DFT results

harmonic transition-state theory on RPBE//rev-vdW-DF2 run on decomposition of SiH2I2* to SiH2I* + I* over silicon-terminated tetragonal MoSi2(112) with preadsorbed bromine (6.5 atoms/nm²), 1.24 nm² of surface per periodic cell (remark: the surface itself rearranges; the layer has a lower arrangement that the search missed; the barrier may be too high, as the path starts above the reactants' lowest state; the layer rearranges into a higher form than its reference, and a lower one may exist; the reactant is unbound in this method, so this means little) finished: 200 °C forward rate constant, log10(k/s⁻¹) = -22.2, 300 °C forward rate constant, log10(k/s⁻¹) = -16.2, 400 °C forward rate constant, log10(k/s⁻¹) = -12.0
LAK on r²SCAN geometries run on non-crystalline Ga-Zn oxide of metal composition Ga:Zn = 1:5, Ga atom (bonded to 4 O at 1.81 to 1.88 Å) (the lower in coupling of 2 such), non-defective cell, melt-quench realization 5 (remark: such values missed their lab check; a learned potential made the glass) finished: quadrupole interaction constant C_Q of the ⁷¹Ga nucleus = -12.5 MHz
RPBE//rev-vdW-DF2 run on reaction ZrCl2* → ZrCl* + Cl* on Al-terminated D023-ZrAl3(110) finished: activation energy from the adsorbed reactant = 0.65 eV
HSE06-D3(BJ) run on clean MgO(100) slab, band of the antisymmetric deformation of CH3 bonded to N (mixed with the antisymmetric deformation of CH3 bonded to Si; 4 modes per cell) at the reacting site after the step SiMe3(NMe2) → SiMe3* + NMe2*, cell covering 1.4 square nanometres (remark: not checked against measurements; the product may have lower forms) finished: IIR per cell (E ⊥ surface) = 4.2 km/mol
r²SCAN run on amorphous In-Ga-Zn-O (In:Ga:Zn = 1:4:1), Ga atom (bonded to 4 O; 3.90 Å from the defect) at an O vacancy holding two H (charge +2; as one H on metal and a hydroxyl; the missing O was bonded to 3 Ga and 1 Zn; nearest metals Ga at 1.8 Å, Ga at 2.0 Å, Ga at 2.4 Å, Zn at 2.7 Å and Ga at 3.5 Å) (remark: not checked against measurements; a learned potential made the glass; without the cell's charged background, about 0.2 eV higher per unit of positive charge; with the core hole its sign may differ) finished: ΔEB(Ga 1s, initial state) with respect to the pristine-film Ga average = 0.66 eV, initial-state Ga 1s core-level binding energy shift relative to the same atom in the defect-free structure = 0.39 eV
RPBE + harmonic transition-state theory on rescaled rev-vdW-DF2 geometries and vibrations run on near-surface diffusion of atomic O into the Ru(10-11) slab, 15.1 O/nm² (10/cell), weakest-bound adatom, surface → subsurface (≤ 2.15 Å deep), most stable site of each, rest on the surface (remark: not checked against measurements; a lower route may have been missed; the highest saddle may be that of a move along the surface) finished: log10 of the rate coefficient in 1/s at 200 °C = -12.9, log10 of the rate coefficient in 1/s at 300 °C = -8.4, log10 of the rate coefficient in 1/s at 400 °C = -5.2
r²SCAN run on O vacancy with added NH near the interface of SiO2 on the polar faces of 4H-SiC (model 3), in a-SiO2 0.8 Å from interface 1, the Si-face 4H-SiC(0001)/a-SiO2 interface (remark: one site in one model; one charge is only metastable; the passivant doesn't stay bonded at the defect; includes a wider rearrangement of the stack; its rebonding leaves an atom further out short of a bond; the same calculation in HSE06 missed its lab check) finished: ε(+2/+1) − E_VBM, 4H-SiC = -0.60 eV, ε(+2/0) − E_VBM, 4H-SiC = -0.83 eV
DD-PBE0 on HSE06 geometries run on monoclinic ZrO2, niobium substitutional on zirconium, charge 0, spin 1/2, about C1 symmetry, nucleus: Nb with 7 O at 2.00 to 2.27 Å, part of the defect and with the most spin (remark: transition-metal guests' couplings missed their lab check; much of the isotropic part may be the PAW potential's error; the PAW potential put a test molecule's isotropic part far off; the orbital term is left out, and may be large) finished: isotropic part of the ⁹³Nb hyperfine tensor = -232 MHz